1. LiCu3 [I4/mmm], neutral Li-on-Cu antisite (site 1 of 2), 32-atom cell: r²SCAN average outward displacement of the defect's nearest neighbors 0.033 Å, maximum host-atom displacement Δr_max 0.041 Å
2. ordered W0.25Mo0.75SSe [P3m1], V_Mo^0 (site 3 of 3), 36-atom host supercell: r2SCAN+D3(BJ) average outward displacement of the defect's nearest neighbors 0.039 Å, maximum host-atom displacement Δr_max 0.197 Å
3. InNa3O2 [Pmmm], V_O^0 (next to 2 In and 4 Na), 24-atom host supercell: r²SCAN average outward displacement of the defect's nearest neighbors 0.098 Å, maximum host-atom displacement Δr_max 0.113 Å
4. cubic lutetium dihydride, V_H^0, 24-atom host supercell: r²SCAN average outward displacement of the defect's nearest neighbors -0.002 Å, maximum host-atom displacement Δr_max 0.023 Å
5. C54 titanium digermanide, V_Ge^0, 36-atom host supercell: r²SCAN average outward displacement of the defect's nearest neighbors -0.054 Å, maximum host-atom displacement Δr_max 0.225 Å
6. B1 scandium monophosphide, V_P^0, 32-atom host supercell: GGA-PBE average outward displacement of the defect's nearest neighbors 0.077 Å, maximum host-atom displacement Δr_max 0.077 Å
7. Ta2PdS6 [C2/m], V_Ta^0, 27-atom host supercell: PBE+D3(BJ) average outward displacement of the defect's nearest neighbors -0.138 Å, maximum host-atom displacement Δr_max 1.464 Å
8. AlVC2 [P3m1], neutral C vacancy (next to 1 Al and 3 V), 32-atom cell: GGA-PBE average outward displacement of the defect's nearest neighbors 0.006 Å, maximum host-atom displacement Δr_max 0.064 Å
9. ferroelectric LiTaO3 [R3c], neutral Li vacancy, 40-atom cell: GGA-PBE average outward displacement of the defect's nearest neighbors 0.112 Å, maximum host-atom displacement Δr_max 0.148 Å
10. SbTe2 [P-3m1], Sb_Te^0, 27-atom host supercell: GGA-PBEsol average outward displacement of the defect's nearest neighbors -0.048 Å, maximum host-atom displacement Δr_max 0.093 Å
11. CsRbKCrF6 [F-43m], Cs_Rb^0, 40-atom host supercell: r²SCAN average outward displacement of the defect's nearest neighbors 0.041 Å, maximum host-atom displacement Δr_max 0.043 Å
12. HfPtSi [Pnma], neutral Pt vacancy, 24-atom cell: r²SCAN average outward displacement of the defect's nearest neighbors -0.043 Å, maximum host-atom displacement Δr_max 0.122 Å
13. ZnSnN2 (zinc tin nitride) [R3m], Zn_Sn^0, 28-atom host supercell: GGA-PBE average outward displacement of the defect's nearest neighbors -0.023 Å, maximum host-atom displacement Δr_max 0.064 Å
14. TiMoC [P3m1], Ti_Mo^0, 27-atom host supercell: GGA-PBE average outward displacement of the defect's nearest neighbors 0.008 Å, maximum host-atom displacement Δr_max 0.019 Å
15. ordered MoS0.25Se0.75Te [P3m1], Mo_Se^0 (site 3 of 3), 48-atom host supercell: r2SCAN+rVV10 average outward displacement of the defect's nearest neighbors -0.034 Å, maximum host-atom displacement Δr_max 0.088 Å
16. CaAl2Si2 [P-3m1], V_Ca^0, +1% biaxial strain in the (0001) plane, 30-atom supercell: GGA-PBE average outward displacement of the defect's nearest neighbors -0.037 Å, maximum host-atom displacement Δr_max 0.050 Å
17. ordered TlGaSe0.5Te1.5 [Fmm2], V_Se^0, 32-atom host supercell: GGA-PBEsol average outward displacement of the defect's nearest neighbors -0.204 Å, maximum host-atom displacement Δr_max 0.332 Å
18. ordered Ga0.4In0.6As [Cm], V_Ga^0 (site 2 of 2), 40-atom host supercell: r²SCAN average outward displacement of the defect's nearest neighbors -0.175 Å, maximum host-atom displacement Δr_max 0.530 Å
19. Zr4MoC5 [R-3m], V_Zr^0 (site 1 of 2), 30-atom host supercell: GGA-PBE average outward displacement of the defect's nearest neighbors 0.084 Å, maximum host-atom displacement Δr_max 0.274 Å
20. ordered In0.75Ga0.25As [P1], As_In^0 (site 1 of 3), 32-atom host supercell: GGA-PBEsol average outward displacement of the defect's nearest neighbors -0.029 Å, maximum host-atom displacement Δr_max 0.066 Å
21. ordered Hf0.75Zr0.25O2 [Pmm2], V_Hf^0 (site 1 of 2), 24-atom host supercell: GGA-PBEsol average outward displacement of the defect's nearest neighbors 0.133 Å, maximum host-atom displacement Δr_max 0.177 Å
22. ordered PbS0.4Se0.6 [C2/m], Pb_Se^0 (site 1 of 2), 30-atom host supercell: r²SCAN average outward displacement of the defect's nearest neighbors 0.052 Å, maximum host-atom displacement Δr_max 0.128 Å
23. ordered In0.5Al0.5N [P3m1], V_N^0 (site 1 of 8), 48-atom host supercell: GGA-PBE average outward displacement of the defect's nearest neighbors 0.106 Å, maximum host-atom displacement Δr_max 0.169 Å
24. ordered W0.25Mo0.75Si2 [C2/m], V_Si^0 (site 4 of 4), 36-atom host supercell: r²SCAN average outward displacement of the defect's nearest neighbors -0.004 Å, maximum host-atom displacement Δr_max 0.091 Å